Crystal & Symmetry & System & Functional & Result \\
\hline
Pd$_3$Te$_4$ & C2/m & - & HISS & volume 23 Å³/atom \\
Mg$_2$ScSn$_3$ & Cmmm & - & BEEF-vdW & volume 24 Å³/atom \\
Mg$_2$MoPd$_9$ & P4/mmm & neutral v$_{Pd}$ (site 3 of 4), 48-atom cell & r2SCAN+rVV10 & density of states within about 0.4 eV of the Fermi level 0.701 states/eV per atom \\
Ni$_2$Cu$_3$ & C2/m & - & GGA-PBEsol & volume 11 Å³/atom \\